Computed values

crystal  symmetry  theory  shear modulus G [GPa]  Young's modulus [GPa]
Ti8C5  R-3m  DFT-r2SCAN  123  300